orthorhombic ordered Sn0.25Si0.75 (space group Pmn21, #31) / DFT (r2SCAN) / maximum phonon frequency at Γ (simulation cell) 486.3 cm^-1
orthorhombic Au1 Br1 Cl3 K2 (space group Amm2, #38) / HSEsol / maximum phonon frequency at Γ (simulation cell) 276.0 cm^-1 / mixing energy relative to K2AuBr4 and K2AuCl4 in the P4/mmm structure -0.304 meV/atom
monoclinic Mo1 Nb2 V1 (space group C2, #5) / PET-OMAD-S (machine-learned potential) / maximum phonon frequency at Γ (simulation cell) 245.3 cm^-1 / mixing energy relative to V3Mo and Nb3Mo in the Immm structure 29.08 meV/atom
PdTeBr2 (space group P21/m) / rVV10 / maximum phonon frequency at Γ (simulation cell) 203.2 cm^-1
orthorhombic ordered Zn0.75Hg0.25Se (space group Amm2, #38) / vdW-DF3-opt2 / maximum phonon frequency at Γ (simulation cell) 217.3 cm^-1 / mixing energy relative to HgSe and ZnSe in the P42/mnm structure 19.30 meV/atom
tetragonal In3 Sc2 Ti1 (space group P4/mmm, #123) / MACE-MPA-0 (machine-learned potential) / maximum phonon frequency at Γ (simulation cell) 215.3 cm^-1
monoclinic ordered Mg0.25Hg0.75S0.5Se0.25Te0.25 (space group Cm, #8) / DFT (r2SCAN) / maximum phonon frequency at Γ (simulation cell) 322.5 cm^-1 / mixing energy relative to Hg4S2SeTe and Mg4S2SeTe in the Cm structure 15.63 meV/atom
tetragonal Ag2 Co1 S4 Sn1 (space group I-42m, #121), +1.6% (100) biaxial strain, out-of-plane dimension fixed / DFT (r2SCAN) / maximum phonon frequency at Γ (simulation cell) 333.5 cm^-1 / maximum site-projected spin moment 2.404 μ_B / elastic strain energy 4.614 meV/atom / direction-averaged in-plane stress σ_ip (positive for tension) 1.985 GPa
monoclinic Cd2 Se2 Sn1 Te1 (space group C2/m, #12) / PET-OMat-S (machine-learned potential) / maximum phonon frequency at Γ (simulation cell) 140.5 cm^-1
monoclinic Al1 As1 Si1 (space group Cm, #8) / DFT (r2SCAN) / maximum phonon frequency at Γ (simulation cell) 473.5 cm^-1
tetragonal Hf1 Ru2 Y1 (space group P4/mmm, #123) / MACE-MPA-0 (machine-learned potential) / maximum phonon frequency at Γ (simulation cell) 187.0 cm^-1
tetragonal ordered Ta0.5Nb0.5CoSi (space group P-4m2, #115) / hybrid DFT (HSE06) / maximum phonon frequency at Γ (simulation cell) 393.1 cm^-1 / mixing energy relative to NbCoSi and TaCoSi in the F-43m structure -0.337 meV/atom
FeGaGe (space group P4/nmm) / SevenNet-l3i5 (machine-learned potential) / maximum phonon frequency at Γ (simulation cell) 234.0 cm^-1
monoclinic Ag1 Br3 I1 Na3 (space group Cm, #8) / DFT (r2SCAN) / maximum phonon frequency at Γ (simulation cell) 177.2 cm^-1 / mixing energy relative to Ag4Br3I and Na4Br3I in the I-42m structure 1.852 meV/atom
AgAuCdSiS4 (space group I-4) / hybrid DFT (HSE06) / maximum phonon frequency at Γ (simulation cell) 504.3 cm^-1
Fr2Tl2IBr3 (space group Pm) / DFT (r2SCAN) / maximum phonon frequency at Γ (simulation cell) 83.77 cm^-1 / mixing energy relative to FrTlBr2 and FrTlI2 in the R-3m structure 5.259 meV/atom
monoclinic ordered Zr0.5Ti0.5S3 (space group Pm, #6) / vdW-DF3-opt1 / maximum phonon frequency at Γ (simulation cell) 536.1 cm^-1
monoclinic ordered PbSnSe0.5S0.5Te (space group P2/m, #10) / DFT (LDA) / maximum phonon frequency at Γ (simulation cell) 172.8 cm^-1
orthorhombic Co1 Mn1 (space group Pmmn, #59), at the lattice parameters of MnIr / PET-OMat-S (machine-learned potential) / maximum phonon frequency at Γ (simulation cell) 257.6 cm^-1
rhombohedral Se8 Sn3 Zr1 (space group R-3m, #166) / HSE06+D3(BJ) / maximum phonon frequency at Γ (simulation cell) 265.6 cm^-1 / mixing energy relative to SnSe2 and ZrSe2 in the R-3m structure 50.46 meV/atom
BaPb2Te3 (space group Immm) / PET-OMat-S (machine-learned potential) / maximum phonon frequency at Γ (simulation cell) 128.4 cm^-1
Cr3PtN (space group Pm-3m) / DFT (r2SCAN) (remark: doubtful) / maximum phonon frequency at Γ (simulation cell) 662.2 cm^-1
monoclinic ordered AgGaTe0.5Se1.5 (space group C2, #5) / HISS / maximum phonon frequency at Γ (simulation cell) 247.1 cm^-1
anticotunnite Na2S / hybrid DFT (HSE06) / maximum phonon frequency at Γ (simulation cell) 259.2 cm^-1